Simulation summary

Calculations on substitutional nitrogen (N_O) with additional hydrogen near the a-Al2O3/a-InGaZn4O7 heterointerface (2.2 Å into the amorphous InGaZn4O7 from interface 1) with HSE (remark: one site in one model; not checked against measurements) yield an Eb(H) referenced to H interstitial 6.9 Å inside a-InGaZn4O7, bound > 0, EF = EC of a-InGaZn4O7 of 0.58 eV.